Computed values

Crystal & Symmetry & Case & experiment & Theory & Calculated band gap [eV] \\
\hline
wolframite-type InVO4 & P2/c & - & - & MS-PBEl & 1.98 \\
trigonal BSeF & P3m1 & - & - & DD-PBE0 & 4.51 \\
orthorhombic NbRuIrCo & Pmmm & (001) biaxial strain, ε$_∥$ = +1.6%, ε$_⊥$ = 0 & - & HSE03+SOC & 0.00 \\
tetragonal Cs$_2$SnCl$_5$I & I4mm & at the lattice parameters of Cs$_2$GeCl$_5$I & - & N12 & 1.76 \\
trigonal ordered HfS$_{0.75}$Se$_{0.75}$Te$_{0.5}$ & P3m1 & - & - & HSEsol & 0.00 \\
tetragonal Sr$_5$EuMg$_2$Ag$_4$ & I4/mmm & - & - & HISS & 0.00 \\
1T-NbSe2 & P-3m1 & at 8 GPa & NbSe2 (trigonal prismatic polymorph) at ambient pressure: band gap 0 eV (a metal, no gap) & HSE06+D3(BJ) & 0.00 \\
SOCl2 & P21/m & at 2 GPa & - & HSE06+D3(BJ) & 4.37 \\
orthorhombic TlInZnSiTe$_4$ & I222 & +1.5% uniaxial deformation along [100] & - & DFT (PBEsol) & 0.00 \\
rhombohedral Cd$_2$In$_2$O$_5$ & R3m & - & - & DSH & 2.35 \\
ZnGa2S4 & P-42m & - & - & HSE06 hybrid DFT & 3.14 \\
cubic SrAg$_5$ & F$\bar{4}$3m & under 1 GPa & - & HSE06 hybrid DFT & 0.00 \\